First-principles data

* an isolated pair of neutral Cd and Lu atoms, lowest electronic state found, spin-unrestricted: scalar-relativistic Hartree-Fock (remark: unlike r2SCAN's) net number of unpaired spins (0.7 Å apart) 5, net number of unpaired spins (2.2 Å apart) 3